We ran DFT-LDA on ordered W0.5Mo0.5Se1.5Te0.5 (P3m1) (-1.5% strain applied along the [1-100] axis) and found that its E(ε) − E(0) is 2.829 meV/atom and its uniaxial stress σ (positive in tension) is -2.827 GPa.
We ran PET-OMat-S (machine-learned potential) on MnTe (P63/mmc) (+2.25% shear strain between [0001] and [1-100]) (remark: doubtful: it relaxed to a cell whose proportions differ from the given one's by over 8%) and found that its E(ε) − E(0) is 0.875 meV/atom and its τ_shear is 0.507 GPa.
When ordered Ge1.5Si1.5N4 (R3) (-1.2% strain applied along the [0001] axis) is calculated with GGA-PBEsol, the E(ε) − E(0) is 2.023 meV/atom and the uniaxial stress σ (positive in tension) is -5.094 GPa.
When ZrTi5N6 (C2/m) (+2.4% [100] uniaxial strain, lateral dimensions fixed) is calculated with PET-OMat-S (machine-learned potential), the E(ε) − E(0) is 7.524 meV/atom and the uniaxial stress σ (positive in tension) is 9.799 GPa.
When SnGe3Si12 (Cm) (+2.4% biaxial strain in the (100) plane, other dimensions held) is calculated with PET-MAD-S 1.6 (machine-learned potential), the E(ε) − E(0) is 13.94 meV/atom and the avg. in-plane stress (+ = tension) is 4.141 GPa.
When a 2D form of WReSe4 (biaxial in-plane strain ε = +3.6%) is calculated with PET-OMAD-S (machine-learned potential), the E(ε) − E(0) is 34.10 meV/atom and the average in-plane stress σ_2D (+ tensile, − compressive) is 4.448 N/m.
When LaSb5O12 (R-3m) (+1.2% biaxial strain in the (0001) plane) is calculated with CHGNet 0.3.0+D3(BJ) (machine-learned potential), the E(ε) − E(0) is 2.234 meV/atom and the avg. in-plane stress (+ = tension) is 2.113 GPa.
When SrHfBi2Sb4 (P4/mmm) (+2% biaxial strain in the (001) plane) is calculated with PET-MAD-S 1.6 (machine-learned potential), the E(ε) − E(0) is 5.823 meV/atom and the avg. in-plane stress (+ = tension) is 1.617 GPa.
When LiMg2 (P63/mmc) (-2% strain applied along the [0001] axis) is calculated with MEAM (force field), the E(ε) − E(0) is 1.004 meV/atom and the uniaxial stress σ (positive in tension) is -0.753 GPa.
When Ba2ZrTiO6 (Fm-3m) (+1.6% biaxial strain in the (110) plane, other dimensions held) is calculated with GGA-PBE, the E(ε) − E(0) is 8.222 meV/atom and the avg. in-plane stress (+ = tension) is 5.547 GPa.
We ran rigid-ion Morse (force field) on B4 MgO ((10-10) biaxial strain, ε_∥ = +2%, ε_⊥ = 0) and found that its E(ε) − E(0) is 7.066 meV/atom and its avg. in-plane stress (+ = tension) is 4.516 GPa.
We ran MACE-MPA-0 (machine-learned potential) on InGaN2 (Pmn21) (-2% uniaxial strain along [010]) and found that its E(ε) − E(0) is 3.137 meV/atom and its uniaxial stress σ (positive in tension) is -3.583 GPa.
When NbAs (I41md) (+3% biaxial strain parallel to (100)) is calculated with PET-OMat-S (machine-learned potential), the E(ε) − E(0) is 19.79 meV/atom and the avg. in-plane stress (+ = tension) is 5.855 GPa.
When 2H-AuAlO2 (P63/mmc) (-0.5% biaxial strain parallel to (0001)) is calculated with SevenNet-0 (machine-learned potential), the E(ε) − E(0) is 0.509 meV/atom and the avg. in-plane stress (+ = tension) is -1.423 GPa.
We ran SevenNet-l3i5 (machine-learned potential) on Mo2Ag2Cu (I4mm) (+4.5% shear strain between [100] and [001]) and found that its E(ε) − E(0) is 8.354 meV/atom and its τ_shear is 3.850 GPa.
When YIn2N3 (Immm) (+1.6% biaxial strain in the (001) plane, other dimensions held) is calculated with GGA-PBE, the E(ε) − E(0) is 7.316 meV/atom and the avg. in-plane stress (+ = tension) is 5.675 GPa.